* methylated amorphous SiO2 with 2.8 Si-CH3/nm² and 1.4 OH/nm² (model of SiOCH), bis(1-dimethylamino-2-propoxo)nickel adsorbed, 1.45 nm² surface unit cell: r2SCAN+rVV10 (remark: not checked against measurements; one patch of a glass that a learned potential made; the slab may have a lower form) energy change on adsorption of the intact molecule (negative if bound) -1.31 eV
* amorphous HfO2 surface with an OH density of 6.7 nm⁻², reaction O-H* + Hf(OiPr)4 → O-Hf(OiPr)3* + iPrOH (Hf(OiPr)4 = tetraisopropoxohafnium) at a full inhibitor layer of bis(dimethylamino)dimethylsilane (bound by SiMe2(NMe2)2 + H* → SiC4H12N* + C2H7N; 1.7 per nm²), less one molecule per cell,, 1.19 nm² surface unit cell: HSE06-D3(BJ)//r2SCAN+rVV10 (remark: not checked against measurements; one patch of a glass that a learned potential made) TS energy relative to separated reactants -1.64 eV, change in transition-state energy due to the inhibitor (inhibited − uninhibited, most favorable site on each) 1.06 eV, reaction energy with the products still adsorbed, referenced to the separated reactants -2.31 eV, energy of the separated products relative to the separated reactants -1.61 eV
* W (110), bare, reaction MoF6 → MoF5* + F* at a full inhibitor layer of butanal (bound by butanal → C4H7O* + ½ H2; 4.0 per nm²), lateral cell area 1.48 nm², under 10 Pa of gas: transition-state theory on optB88-vdW//r2SCAN+rVV10 (remark: not checked against measurements; from a constrained structure, not a true saddle; the adsorbed precursor is ionized, so this holds only at about one per cell; the top may be a constrained point on the way into the layer; with estimated vibrations) lg(k/s⁻¹) for the reaction starting from the adsorbed state, 400 °C 7.6
* Cu (111), bare, reaction C4H9S* + H2O → Et2S + OH* at a full inhibitor layer of diethyl sulfide (bound by Et2S → C4H9S* + ½ H2; 2.7 per nm²), lateral cell area 1.48 nm², under 10 Pa of gas: transition-state theory on r2SCAN+rVV10 (remark: this method missed its lab check on layers' densities and losses) Arrhenius activation energy referenced to the adsorbed state at 250 °C 0.49 eV, log10 A (s⁻¹), reaction from the adsorbed state, 250 °C 11.7, lg(k/s⁻¹) for the reaction starting from the adsorbed state, 250 °C 7.0, log10 k_r (reverse reaction, k_r in s⁻¹) at 250 °C 2.9, E_A (Arrhenius) for volatile product desorption at 250 °C 0.91 eV, log10 of the prefactor of desorption of the gaseous product in s⁻¹ at 250 °C 17.6
* bare TiN(100), reaction [C5H4N]* + Mo(CO)6 → [C5H4N]Mo(CO)5* + CO at a full inhibitor layer of pyridine (bound by pyridine → C5H4N* + ½ H2; 4.5 per nm²), 1.78 nm² cell, gas at 10 Pa: transition-state theory on rev-vdW-DF2//r2SCAN+rVV10 (remark: not checked against measurements; from a constrained structure, not a true saddle; its electronic state is in doubt; the final products' energy is unknown; with estimated vibrations) log10 of the net rate per site in s⁻¹ at 150 °C, ignoring competing reactions -64.6, log10 of the net rate per site in s⁻¹ at 250 °C, ignoring competing reactions -52.6, log10 of the net rate per site in s⁻¹ at 350 °C, ignoring competing reactions -44.4
* Ru (0001), bare, reaction Co(CO)3(NO) → Co(CO)3* + NO*, 1.01 nm² surface unit cell: optB88-vdW//r2SCAN+rVV10 (remark: not checked against measurements) reaction energy with the products still adsorbed, referenced to the separated reactants -3.47 eV